Simulation summary

crystal; case; method; remark; result
stepped silicon (001)-(2×1) surface, rebonded SB edge structure, all other surface sites capped by H; reaction SiHCl3(g) → SiCl3* + H* (dissociative adsorption) at the two atoms of the upper terrace's last dimer (bare Si and bare Si), 4.73 nm² supercell; transition-state theory on rev-vdW-DF2//r2SCAN+rVV10; r2SCAN+rVV10 missed its lab check on barriers; "log10 of the rate constant of crossing the barrier in s⁻¹ (from the adsorbed state, 800 °C) 10.0; log10 of the rate constant of crossing the barrier in s⁻¹ (from the adsorbed state, 1000 °C) 10.3"
α-cristobalite SiO2(101) with 4.9 single silanols per nm²; reaction O-H* + SiH2(NHtBu)2 → O-SiH(NHtBu)2* + H2 (first ligand exchange), 1.63 nm² cell; transition-state theory on HSE06-D3(BJ)//r2SCAN+rVV10 with a ωB97M-V cluster correction; r2SCAN+rVV10 missed its lab check on barriers; "log10 of the rate constant of crossing the barrier in s⁻¹ (from the adsorbed state, 100 °C) -8.0; log10 of the rate constant of crossing the barrier in s⁻¹ (from the adsorbed state, 200 °C) -3.6; log10 of the rate constant of crossing the barrier in s⁻¹ (from the adsorbed state, 300 °C) -0.7; log10 of the rate constant of crossing the barrier in s⁻¹ (from the adsorbed state, 400 °C) 1.3"
stepped silicon (001)-(2×1) surface, rebonded SB edge structure, all other surface sites capped by H; "reaction SiH4(g) → SiH3* + H* (dissociative adsorption; SiH3 goes to the Ge atom and H to the Si atom) at two neighbouring rebonded atoms at a step's foot (bare Si and bare Ge), 4.73 nm² supercell"; transition-state theory on HSE06-D3(BJ)//r2SCAN+rVV10; r2SCAN+rVV10 missed its lab check on barriers; log10 of the rate constant of crossing the barrier in s⁻¹ (from the adsorbed state, 1000 °C) 11.6